Calculated properties

* acetylacetone (enol) adsorbed on hydroxylated α-Al2O3(1-102), with 4.1 terminal OH and 4.1 bridging OH per nm², coverage 0.82 per nm², reacted: split into C5H7O2 (on Al) and H (on O), 1 O-H bond opened: r2SCAN+rVV10 (remark: not checked against measurements; other products may be lower) reactive adsorption energy from the gas (negative if exothermic) -1.91 eV
* HfZrO4 in Pc, monoclinic, complex formed by a substitutional Sr impurity at the Hf site and a substitutional Y impurity at the Hf site, polar orthorhombic phase, Hf and Zr in alternate (001) planes, charge -1: r²SCAN Bader charge of O (one atom 1.5 Å from the defect's centre) -0.74 e, Bader charge of O (one atom 1.9 Å from the defect's centre) -1.35 e, Bader charge of O (one atom 2.2 Å from the defect's centre) -1.35 e, Bader charge of O (one atom 2.7 Å from the defect's centre) -0.78 e, Bader charge of O (one atom 2.8 Å from the defect's centre) -1.33 e, Bader charge of O (one atom 2.9 Å from the defect's centre) -1.33 e
* TMIn adsorbed on the clean Nb(110) surface, coverage 0.81 per nm², intact: r2SCAN+rVV10 (remark: at best metastable, as a reacted form is lower in r2SCAN+rVV10) shortest bond from adsorbate In to surface Nb 2.89 Å, shortest bond from adsorbate C to surface Nb 2.31 Å, shortest bond from adsorbate H to surface Nb 2.16 Å, largest change in In-C bond length on adsorption 0.302 Å, largest change in C-H bond length on adsorption 0.050 Å
* amorphous In-Ga-Zn-O (In:Ga:Zn = 1:4:1), O atom (bonded to 1 In and 2 Ga at 1.84 to 2.20 Å), defect-free, quenched sample 7: r²SCAN (remark: such values missed their lab check; a learned potential made the glass) quadrupole coupling C_Q of ¹⁷O 5.33 MHz, field-gradient asymmetry η 0.30
* interstitial Pt in amorphous InGaZnO4, Fermi level at mid-gap: HSE06 on r2SCAN geometries (remark: not checked against measurements; a learned potential made the glass) most stable charge state 2 e
* Al2SiO5-covered GaN(0001), Ga atom (bonded to 1 H at 1.83 Å and 4 N at 1.96 to 2.02 Å; bonded to the added H; 4.2 Å into the GaN from the interface at the N face (000-1) of GaN) at interstitial H (charge -1; 4.9 Å into the GaN from the interface at the N face (000-1) of GaN) in a stack: r2SCAN ΔSCF on HSE06 geometries (remark: atoms' shifts narrowly missed their lab check; one small model of the interface) core-level Ga 2p binding-energy shift (relative to the same atom without the defect) -0.70 eV
* amorphous In-Ga-Zn-O (In:Ga:Zn = 5:1:3), Zn atom (bonded to 4 O; 3.28 Å from the defect) at an O vacancy with one H 2.4 Å away (charge -1; as H on metal; the missing O was bonded to 2 In, 1 Ga and 1 Zn; the metals nearest to the vacant site are In at 1.5 Å, In at 1.8 Å, Zn at 2.6 Å, Ga at 2.9 Å and Zn at 3.7 Å): r²SCAN (remark: not checked against measurements; a learned potential made the glass; it may ionize in a larger cell; metals trap two of the electrons, and in HSE06 such forms are almost never as stable as charge +1; without the cell's charged background, about 0.2 eV higher per unit of positive charge; with the core hole its sign may differ) initial-state Zn 1s binding-energy shift (relative to its element's mean in the defect-free film) -0.22 eV, initial-state Zn 1s binding-energy shift (relative to the same atom without the defect) -0.40 eV
* borophosphosilicate glass (Si28B6P4O75, B:P:Si = 3:2:14), reaction P-O + H2S → P-SH + H-O of one molecule with one P-O bond, at one 1.57 Å bond picked as typical, with the attacked P bonded to 4 O, and the leaving O to 1 P and 1 Si at an angle of 123° to the bond: PBE0-D3(BJ) on r2SCAN+rVV10 geometries (remark: not checked against measurements; the glass is a bond-switching model) energy of the molecule beside the bond before it reacts (relative to the free gas and the empty glass) -0.32 eV
* Si_N-doped cubic BN (F-43m) at 1.56% N-site occupancy (1.3×10^21 cm^-3), periodic array of neutral dopants, at the undoped r2SCAN lattice, site symmetry 3m, no spin-orbit coupling: HSE06 on r2SCAN geometries (remark: not checked against measurements; another form is close in energy, and other methods may prefer it) shift on doping of the lowest level into which the valence band edge splits (majority spin) -0.196 eV, spectral weight of the lowest level into which the valence band edge splits (majority spin) 82 %, shift on doping of the second-lowest level into which the valence band edge splits (majority spin) 1.653 eV, spectral weight of the second-lowest level into which the valence band edge splits (majority spin) 9 %
* gas-phase dissociation ZrCl3(hmds)⁻ → ZrCl2(hmds)⁻ + Cl, hmds: bis(trimethylsilyl)amido: ωB97M-V//ωB97X-D3(BJ) (remark: not checked against measurements) dissociation energy at 0 K 5.25 eV
* bimolecular gas-phase exchange SiBr4 + BCl3 → SiBr3Cl + BBrCl2: CCSD(T)//ωB97X-D3(BJ) (remark: not checked against measurements; its basis overbinds saddles with such heavy atoms, so the barrier is probably too low) activation enthalpy at 298 K (from separated reactants, singlet path) 142.9 kJ/mol
* Au(111) surface, no adsorbates or surface termination groups, reaction NH3 → NH2* + H* (dissociative adsorption), 1.16 nm² cell: transition-state theory on r2SCAN+rVV10 (remark: this method missed its lab check on barriers) log10 of the rate of crossing the barrier in s⁻¹ (from the gas at 1 Torr, per free site, 100 °C) -15.6, log10 of the rate of crossing the barrier in s⁻¹ (from the gas at 1 Torr, per free site, 200 °C) -11.7, log10 of the rate of crossing the barrier in s⁻¹ (from the gas at 1 Torr, per free site, 300 °C) -9.2, log10 of the rate of crossing the barrier in s⁻¹ (from the gas at 1 Torr, per free site, 400 °C) -7.4, log10 of the rate constant of crossing the barrier in s⁻¹ (from the adsorbed state, 100 °C) -14.2, log10 of the rate constant of crossing the barrier in s⁻¹ (from the adsorbed state, 200 °C) -8.7